DFT results

- Y2Sc2BiSe3 (Cmmm): PET-MAD-S 1.6 (machine-learned potential) (remark: without LO-TO splitting) highest zone-center phonon frequency 219 cm-1